AgCu$_2$NiCl$_6$ (P$\bar{1}$, triclinic) was studied in r2SCAN+U, where its resistivity times mean free path along worst axis equals 202 ×10⁻¹⁶ Ω m² and its spin polarisation of current equals 100 %.
Within DFT (r2SCAN), CaSc2Cu9 (R-3m) is found to have a resistivity times mean free path along worst axis of 11.8 ×10⁻¹⁶ Ω m².
Within DFT (r2SCAN), Ba$_6$Zn$_5$ (Immm, orthorhombic) is found to have a resistivity times mean free path along worst axis of 33.5 ×10⁻¹⁶ Ω m² and a spin polarisation of current of 13 %.
Within DFT (r2SCAN), Ba$_4$Cu (I4/m, tetragonal) is found to have a resistivity times mean free path along worst axis of 73.1 ×10⁻¹⁶ Ω m².
Within DFT (r2SCAN), NbPdCu (P-6m2) is found to have a resistivity times mean free path along worst axis of 8.26 ×10⁻¹⁶ Ω m².
Sc$_2$Pd$_4$Au$_3$ (C2/m, monoclinic) was studied in DFT (r2SCAN), where its resistivity times mean free path along worst axis equals 22.4 ×10⁻¹⁶ Ω m².
Within DFT (r2SCAN), Ti$_3$Nb$_2$Rh$_2$ (I4/mmm, tetragonal) is found to have a resistivity times mean free path along worst axis of 37.8 ×10⁻¹⁶ Ω m².
Cu8Au2Ga (P-1) was studied in DFT (r2SCAN), where its resistivity times mean free path along worst axis equals 9.98 ×10⁻¹⁶ Ω m².
CuNiS$_2$ (Pmn2$_1$, orthorhombic) was studied in DFT (r2SCAN), where its resistivity times mean free path along worst axis equals 54.0 ×10⁻¹⁶ Ω m².
Within DFT (r2SCAN), Pd$_3$Au$_3$Al (Cmmm, orthorhombic) is found to have a resistivity times mean free path along worst axis of 16.5 ×10⁻¹⁶ Ω m².
Within DFT (r2SCAN), Sc$_6$MoSb$_2$ (P$\bar{6}$2m, hexagonal) is found to have a resistivity times mean free path along worst axis of 122 ×10⁻¹⁶ Ω m².
Au2NiAl (P4mm) was studied in DFT (r2SCAN), where its resistivity times mean free path along worst axis equals 10.6 ×10⁻¹⁶ Ω m².